DFT results

Formula	Space group	System	Method	Remark	net μ_spin per cell [μ_B]	max. atomic spin moment m_s [μ_B]
As₂Cd	I4₁22	Bi_Cd, 1 in 8	PBEsol	doubtful	0.459	0.080
GeI₂	R3̄m	Te_I (site 2 of 3), 16.7% Te	LDA	doubtful	0.249	0.045
ordered Mg₀.₂₅Cd₀.₂₅Zn₀.₅O	Cmmm	N_O (next to 2 Cd, 2 Mg and 2 Zn), 1 in 16	PBEsol	-	1	0.439
wurtzite MgTe	-	Si_Te, 1 in 18	r2SCAN+rVV10	-	2	0.746
ordered In₀.₃₇₅Ga₀.₅Al₀.₁₂₅N	R3m	Pb_In (site 2 of 3), 1 in 9	r2SCAN	doubtful	0.440	0.131
ordered Sn₀.₁₂₅Ge₀.₈₇₅Se₀.₈₇₅Te₀.₁₂₅	Pmm2	neutral V_Se (site 3 of 5), 32-atom cell	LDA	-	0.000	0.000
Cl₆PtTl₂	Fm3̄m	Fe_Pt, 1 in 4	r2SCAN	-	4	3.548
C₂N₄Si	Pn3̄m	Ga_Si, 1 in 8	TM	-	0.999	0.054
CsLiTeCl6	P312	neutral Cl interstitial, 27-atom cell	r2SCAN	doubtful: the cell, or its vacuum, may be too small for this result	0.333	0.197
CuS₃SnY	Ama2	Co_Cu, 1 in 6	r2SCAN	-	2	1.798
I₂PSbSr₄	P2/m	Sn_Sb, 1 in 4	r2SCAN+D3(BJ)-ATM	-	1	0.397
2H delafossite AlCuO₂	-	Te_Cu, 1 in 8	WC	doubtful	0.017	0.003
O₄RhScZn	Imma	Pb_Rh, 1 in 4	r2SCAN	doubtful: the moment doesn't fit the electron count, so bands are partly filled on this k-mesh	0.875	0.147
Ag₃NO₃Se	R3c	Br_Se, 1 in 4	PBEsol+D3(BJ)	doubtful	0.000	0.000
Co₃FeMgO₈	R3̄m	neutral V_O (3-fold site), 26-atom cell	HSE12s	-	4	4.169
LaNiO₃	R3̄c	Y_La, 1 in 8	HSEsol	-	8	1.210